Simulation summary

LaScGa2O6 (I-42m) / r²SCAN+rVV10 / volume 11 Å³ per atom